We ran r²SCANh on delafossite CuPrO2 and found that its density is 5.57 g/cm³ and its energy above competing phases is 19 meV/atom.
When LaBi2Te4I (space group R3m) is calculated with HSE06 with spin-orbit coupling, the share of the conduction edge's spins on one axis in HSE06 is 50 %, the spin splitting at the conduction edge in HSE06 is 333 meV, the band gap with spin-orbit coupling in HSE06 is 0.17 eV, the share of the valence edge's spins on one axis in HSE06 is 50 %, the spin splitting at the valence edge in HSE06 is 199 meV and the linear coefficient of the valence edge's spin splitting in HSE06 is 2.12 eV Å.
When tetragonal InZn2Hf (space group P4/mmm) is calculated with r2SCAN, the root-mean-square Fermi velocity is 7.73 10⁵ m/s, the plasma frequency along a is 5.01 eV, the plasma frequency along b is 5.01 eV and the plasma frequency along c is 5.47 eV.
When tetragonal CuNbZrSi2As2 (space group P4/nmm) is calculated with r2SCAN, the shear modulus is 85 GPa and the Young's modulus is 213 GPa.
When PbAl2O4 (space group Ama2) is calculated with r2SCAN, the shear modulus is 41.3 GPa and the Young's modulus is 105 GPa.
When orthorhombic Sn2O9P2 (space group Pnma) is calculated with r2SCAN, the energy of formation is -2.1 eV/atom.
We ran r2SCAN on orthorhombic RhCoFe2 (space group Pmma) and found that its largest atomic moment is 3.32 μB, its magnetisation is 2.16 T, its size of the spin polarisation at Fermi level is 59 % and its lead of parallel spins over the best other order is 63 meV per magnetic atom.
When MnZrF6·5H2O (space group C2) is calculated with r²SCAN+U+rVV10, the net moment is 0.0 μB/atom.
We ran HSE06 on rhombohedral V2Mg3O8 (space group R-3m) and found that its lattice thermal conductivity in its best direction at 300 K by the Boltzmann equation in HSE06 is 8.38 W/(m K).
We ran r²SCAN+rVV10 with independent particles and HSE06's gap, where absorption reaches 1 per μm on Ba4SrSn5O15 (space group P4/mmm) (remark: by direct transitions alone, 0.60 eV above the indirect gap) and found that its photon energy at which absorption reaches 1 per μm is 3.29 eV.
We ran r²SCAN with independent particles and HSE06's gap, at 589 nm on cubic ZrBa2TeO6 (space group Fm-3m) and found that its birefringence at 589 nm, if that lies below the direct gap is 0.000 and its refractive index at 589 nm, if that lies below the direct gap is 2.39.
We ran r2SCAN on InGaTeO6 (space group P42nm) (temperature: 300) and found that its lattice thermal conductivity in its best direction at 300 K by the Boltzmann equation in r2SCAN is 14.19 W/(m K), its mean lattice thermal conductivity with one isotope of each element at 300 K by the Boltzmann equation in r2SCAN is 13.67 W/(m K), its share of the heat-carrying phonons' scattering that is by four-phonon collisions at 300 K by the Boltzmann equation in r2SCAN is 3.8 %, its free path beyond which half of the heat is carried at 300 K by the Boltzmann equation in r2SCAN is 51.2 nm, its lattice thermal conductivity along a at 300 K by the Boltzmann equation in r2SCAN is 13.21 W/(m K) and its lattice thermal conductivity along b at 300 K by the Boltzmann equation in r2SCAN is 13.21 W/(m K).
We ran HSEsol on Cu4CdZnO8 (space group I-4) and found that its computed band gap is 1.9 eV.
We ran r²SCAN+rVV10 on rhombohedral BiMgLi3Se (space group R3m) and found that its bulk modulus is 34 GPa.
We ran r2SCAN on tetragonal AlIn3P4 (space group I-42m) and found that its energy of formation is -0.5 eV/atom.
We ran PBEsol on the (100) surface of NaPbPt6O8 (space group Pm-3) and found that its work function is 4.6 eV.
When La3Mg2TaO9 (space group P21/c) (temperature: 600) is calculated with r2SCAN, the share of the heat-carrying phonons' scattering that is by four-phonon collisions at 600 K by the Boltzmann equation in r2SCAN is 8.1 % and the free path beyond which half of the heat is carried at 600 K by the Boltzmann equation in r2SCAN is 16.5 nm.
We ran r2SCAN on tetragonal AlCs2Te2I (space group I-4m2) and found that its volume is 40 Å³/atom.
We ran r2SCAN on rhombohedral Pt3Ir4Hf4Sc3Sb7 (space group R3m) and found that its bulk modulus is 147 GPa.
When hexagonal Ti2PbBaO6 (space group P6_3mc) is calculated with r²SCANh, the electronic permittivity is 5.44, the lowest optical vibration at Γ is -23 cm⁻¹ and the highest vibration at Γ, with the longitudinal shift is 825 cm⁻¹.
When La3RuN5 (space group P4/ncc) is calculated with r²SCAN+rVV10, the lowest optical vibration at Γ is 54 cm⁻¹ and the highest vibration at Γ, without the longitudinal shift is 826 cm⁻¹.
When tetragonal CoThGe3 (space group I4mm) is calculated with r2SCAN, the phonon-limited resistivity at 300 K is 24 μΩ cm.
We ran r2SCAN on CaThTa2O8 (space group C2) and found that its volume is 13 Å³/atom.
When the (101) surface of Li2Ag4Te3 (space group P21/c) is calculated with r²SCAN+D4, the ionization energy is 4.1 eV.